First-principles data

1. Mg2MnSbO6 [P1], at 600 K: r2SCAN+U median heat-carrier MFP 23 nm, median phonon group velocity (heat-carrying modes) 4.1 km s⁻¹, median lifetime of heat-carrying phonons 4.7 ps
2. MgBeSe<sub>2</sub> [Cm, #8], for T = 300 K: r2SCAN median heat-carrier MFP 100 nm, median phonon group velocity (heat-carrying modes) 2.6 km s⁻¹, median lifetime of heat-carrying phonons 38 ps
3. ZnTe, for T = 600 K: r2SCAN+rVV10 median heat-carrier MFP 170 nm, median phonon group velocity (heat-carrying modes) 2.1 km s⁻¹, median lifetime of heat-carrying phonons 94 ps
4. Co3O4 [Fd-3m], at 600 K: r2SCAN+U median heat-carrier MFP 75 nm, median phonon group velocity (heat-carrying modes) 4.0 km s⁻¹, median lifetime of heat-carrying phonons 18 ps